Computed values

| Compound | Space group | Method | Result |
|---|---|---|---|
| 4H-SnS2 | P63mc | r2SCAN+rVV10 | average volume per atom 23.1 Å3/atom |
| monoclinic AuVO4 | C2/c | r2SCAN+U | shear modulus G 18 GPa; E-modulus 43 GPa |